Calculated properties

Crystal, Symmetry, Theory, Electron occupation of the 4d subshell per niobium atom, DOS-weighted average of E − E_F over occupied Nb 4d states [eV], Electron occupation of the 5d subshell per tungsten atom, DOS-weighted average of E − E_F over occupied W 5d states [eV], Electron occupation of the 5d subshell per rhenium atom, DOS-weighted average of E − E_F over occupied Re 5d states [eV]
Nb3WRe, "Cmcm, orthorhombic", r2SCAN, 4.2, -2.23, 5.0, -2.08, 5.9, -2.50